DFT results

SrRhAl in P3m1 by r²SCAN → calculated density 4.44 g/cm3, formation energy ΔE_cp relative to the most competing phases 4 meV per atom, cohesive energy of the solid 4.38 eV per atom, N(E_F) 0.33 per eV per atom
NbMn3Os2 in C2/m by r²SCAN → calculated density 12.08 g/cm3, formation energy ΔE_cp relative to the most competing phases 149 meV per atom, cohesive energy of the solid 5.41 eV per atom, N(E_F) 0.67 per eV per atom